[DFT (r2SCAN)] Ba4GeTeBr2 [P2/m]: average distance d_avg from Br to the 6 nearest atoms = 3.559 angstrom